Calculated properties

La<sub>5</sub>Ga<sub>2</sub>(001) surface (space group C2/c), d<sub>slab</sub> = 13.0 Å / r2SCAN (remark: doubtful: it includes the strain energy of another functional's geometry) / specific surface energy 0.97 J/m^2
BaTeS<sub>2</sub> (space group P4mm) / r2SCAN / theoretical bandgap 0.00 eV
Zr4Ru (space group I4/m), neutral Ru vacancy, 25-atom cell / HSE06 / D(E) averaged from about 0.4 eV below to about 0.4 eV above E<sub>F</sub> 0.854 states/eV per atom
Cd<sub>2</sub>GeSe<sub>4</sub> (space group I-42m), neutral Ge-on-Cd antisite (Ge<sub>Cd</sub>), 35-site supercell, all Δμ = 0 relative to the elemental phases / PBEsol / formation energy E<sub>f</sub> 1.48 eV
Ti<sub>2</sub>Pd<sub>2</sub>Ag(100) surface (space group P4/mbm), d<sub>slab</sub> = 7.4 Å / HISS / theoretical bandgap 0.00 eV
PdAuIn<sub>4</sub>(101) surface (space group P4/mmm), d<sub>slab</sub> = 11.1 Å / r2SCAN / workfunction 4.14 eV
V<sub>5</sub>Mo<sub>2</sub>(100) surface (space group C2/m), d<sub>slab</sub> = 9.0 Å / LDA / workfunction 4.18 eV
CaMgGe(100) surface (space group Pnma), d<sub>slab</sub> = 14.8 Å / MS-PBEl (remark: doubtful: it includes the strain energy of another functional's geometry) / specific surface energy 0.83 J/m^2
HfNb<sub>2</sub>TiO<sub>8</sub>(010) surface (space group Imm2), d<sub>slab</sub> = 10.1 Å / r2SCAN / mean NN distance 1.940 Å / slab thickness d between the centres of the outermost atoms 9.377 Å / closest atom–atom distance 1.803 Å
Mg<sub>2</sub>GeSiN<sub>4</sub> (space group Pmn2<sub>1</sub>) / r2SCAN / E<sub>f</sub> -1.00 eV atom⁻¹
V<sub>3</sub>AsN(110) surface (space group Cmcm), d<sub>slab</sub> = 8.8 Å / PBEsol / specific surface energy 2.12 J/m^2
TiPtTe<sub>4</sub> (space group P-3m1), Pt-site Sb (Sb<sub>Pt</sub>), substitution level 1/4 / r2SCAN+D3(BJ) / ΔE<sub>sub</sub> 1.70 eV
V7Al (space group Cmmm) / r2SCAN / D(E) averaged from about 0.4 eV below to about 0.4 eV above E<sub>F</sub> 1.175 states/eV per atom
Ca3VN3 (space group Cmcm) / PBEsol+DMFT / maximum PM-phase persistent d-shell moment 0.000 μB / max. d-shell μ<sub>inst</sub> 1.516 μB
CaCu<sub>2</sub>O<sub>3</sub> (space group Pmmn) / PBEsol / average volume per atom 12.1 Å³ per atom
Ni<sub>5</sub>Cu<sub>3</sub>In<sub>4</sub> (space group P2/m), In-site Al (Al<sub>In</sub>) (next to 3 Cu and 7 Ni), substitution level 1/8 / r2SCAN / D(E) averaged from about 0.4 eV below to about 0.4 eV above E<sub>F</sub> 0.497 states/eV per atom